Computed values

sphalerite ZnSe, interstitial hydrogen atom, total spin moment of 0 μB in the +1 charge state and 1 μB in the 0 charge state | HISS (remark: a lower electronic state was found; one charge is never the lowest (negative U); from an extrapolated curve; such values missed their lab check) | ΔE$_{rel}$ at q = 0, initial geometry q = +1 1.17 eV
GaP (space group F$\bar{4}$3m, no. 216), P primary knock-on atom (PKA), 4-fold coordinated by Ga, 144 atoms in the cell, 0 K, knock-on direction ≈3° from [100] and 52° from an outward bond vector, Ga atom 4.2 Å ahead and 1.8 Å off that line, one run with recoil energy 13.1 eV | PBEsol on r2SCAN geometries (remark: not checked against measurements) | maximum potential energy along the trajectory relative to the perfect crystal 9.88 eV
amorphous In-Ga-Zn oxide (In:Ga:Zn = 1:3:6), O atom (bonded to 1 In, 1 Ga and 2 Zn; 3.90 Å from the defect) at interstitial H (charge +1; as a hydroxyl; nearest metals Zn at 2.5 Å, Zn at 2.5 Å, Zn at 2.6 Å, Ga at 3.1 Å and In at 3.6 Å) | HSE06 on r2SCAN geometries (remark: such values missed their lab check; a learned potential made the glass; includes a lasting rearrangement of the glass) | ¹⁷O quadrupole coupling C_Q (eQV_zz/h) 2.60 MHz
amorphous InGaZnO$_{4}$ generated with a cooling rate of 3 K/ps, O atom (neighbours Ga at 1.85 Å (which has 2 O), Zn at 2.00 Å (4 O), In at 2.20 Å (6 O), In at 2.36 Å (6 O); 3.06 Å from the defect) at an O vacancy holding one H (charge 0; as H on metal; the missing O was bonded to 2 In and 1 Ga; nearest metals Ga at 1.7 Å, In at 2.0 Å, In at 2.4 Å, Ga at 3.3 Å and Zn at 3.4 Å) | LAK on r2SCAN geometries (remark: a learned potential made the glass; it may ionize in a larger cell; this form is never the stable one in HSE06) | s-channel spin population in the atom's projector augmented-wave sphere 0.005 electrons | p-projected spin density integrated over the atomic PAW sphere 0.049 electrons
amorphous Ga-Zn oxide (Ga:Zn = 5:1), O atom (bonded to 3 Ga; 3.07 Å from the defect) at an O vacancy with one H 3.9 Å away (charge +1; as H on metal; the missing O was bonded to 3 Ga; the metals nearest to the vacant site are Ga at 1.8 Å, Ga at 2.1 Å, Ga at 2.4 Å, Ga at 2.9 Å and Ga at 3.2 Å) | LAK on r2SCAN geometries (remark: such values missed their lab check; a learned potential made the glass) | ¹⁷O quadrupole coupling C_Q (eQV_zz/h) 5.71 MHz
fluorinated wurtzite ZnO(10$\bar{1}$0) with 11.9 F per nm², F atom (bonded to Mo; one of 3 alike) of intact adsorbed MoF6, adsorbed at an areal density of 0.75/nm² | r2SCAN on r2SCAN+rVV10 geometries (remark: the surface is metastable, as it has a lower form; partly dissociated, with a bond stretched by over 18%; at best metastable, as a reacted form is lower; a bond of the surface opens; less sure, as electrons probably drifted into a level that the hole pulls down) | final-state partial charge on F from Bader analysis, including the charge of the core hole 0.06 e | gain in QTAIM electron population of the adsorbate due to the core hole (exaggerates the charge transfer) 0.31
regular N site near the Si$_{4}$O$_{5}$N$_{2}$/Si(001) interface, 0.6 Å into the Si from interface 1, total charge +1, reaction: H in a bond of the channel → H on the interface's N | hybrid DFT (HSE06) (remark: one path at one site in one model; the products have a lower arrangement; not checked against measurements) | E$_{a}$,rev 1.24 eV | energy change of the reaction (products minus reactants) 0.15 eV
Ru(0001), with a quarter layer of O in hcp hollows (2×2), band of the C-H stretch of CH3 bonded to N (the highest in wavenumber of 3 such; 3 modes per cell) at the reacting site after the step Ti(NMe2)4 → Ti(NMe2)3* + NMe2*, 1.0 nm² cell | DFT (PBEsol) (remark: the product may have lower forms) | average length of the stretching bonds 1.109 Å